crystal & symmetry & case & functional & remark & cleaving energy [J/m2] \\
\hline
TiSnS2Se2 & Cm & isolated sheet, 1L nanosheet & LDA & doubtful: it includes the strain energy of another functional's geometry & 0.19 \\